HISS predicts that NbWV2Si4 (Pmm2) (on the lattice of NbWTi2Si4) has a theoretical energy band gap of 0.00 eV.
PBEsol+D3 predicts that 2H-SnS2 (P-3m1) (+1.2% shear strain between [0001] and [11-20]) has a theoretical energy band gap of 1.34 eV. When unstrained SnS2 (CdI2 type, berndtite, P-3m1) is measured, the band gap is 2.2 eV.
HSE06 predicts that Mg2ScSn (P4/mmm) (at 6 GPa) has a theoretical energy band gap of 0.00 eV.
LDA gives MgSc3O (Pmmm) a theoretical energy band gap of 0.00 eV.
PBEsol gives RbCu2AgTeSe (Cm) a theoretical energy band gap of 1.11 eV.
rev-vdW-DF2 gives SrCu2S2 (P-3m1) a theoretical energy band gap of 0.74 eV.
HSE06 predicts that Ba2MgIn3 (Cm) (+1.5% biaxial strain in the (001) plane, other dimensions held) has a theoretical energy band gap of 0.00 eV.
HSE06 gives BaLaZn2Sb2 (P-3m1) a theoretical energy band gap of 0.00 eV.
HSE06 gives FeB-type hafnium monosilicide (+1.12% shear strain between [010] and [100]) a theoretical energy band gap of 0.00 eV.
HSE06 gives NaBeSb (P-6m2) a theoretical energy band gap of 0.45 eV.
HSE06 predicts that BeZn3S4 (P-43m) (+1.6% uniaxial strain along [001]) has a theoretical energy band gap of 3.97 eV.
HSE06 gives B5N4P (I-4) a theoretical energy band gap of 4.34 eV.